First-principles data

LDA (VWN) predicts that hexagonal krypton (P63/mmc) has a conduction-band effective mass of 0.52 mₑ. Measurements on Kr (solid, Fm-3m) find an electron mass of 0.5 m_e (from Wannier series of methyl iodide impurity, impurity absorption spectra).